Computed values

vacancy-ordered double perovskite Cs2WCl6 (Fm-3m), (110) surface, 7.2 Å film / DFT (r2SCAN) / work function 4.19 eV
Si2CGe (#115), substitutional P impurity at the Ge site, 1-in-8 replacement / DFT (PBEsol) / substitution energy -0.58 eV
Co2PtPd intermetallic (#47), (110) surface plane, 8.7 Å thick film / DFT (PBE) / work function 5.05 eV
Sc4AlInN6 (scandium aluminum indium nitride) (#65) / hybrid DFT (HSE06) / calculated widest gap near the Fermi level 1.492 eV / calculated gap between filled and empty levels 1.492 eV
ordered Sn0.5Ge0.5Se (#11), free-standing 2D crystal, layer count 4 / rev-vdW-DF2 / cleavage energy 0.48 J/m2
MoCoAl2 intermetallic (#123), substitutional Fe impurity at the Mo site, 1-in-8 replacement / DFT (PBE) / substitution energy -0.29 eV
RhCo (P63/mmc), (10-10) surface, 9.0 Å film / vdW-DF2 (remark: doubtful: it includes the strain energy of another functional's geometry) / surface energy 1.59 J/m2
KNi2Se2 (potassium nickel selenide) (#139), (100) surface plane, 3.9 Å thick film / DFT (LDA) / work function 4.63 eV